First-principles data

formula & symmetry & method & bulk elastic modulus [GPa] \\
\hline
TaNbNi6 & P-6m2 & r2SCAN meta-GGA & 239 \\
H3LiO6Sn2 & Cm & r2SCAN+rVV10 & 86 \\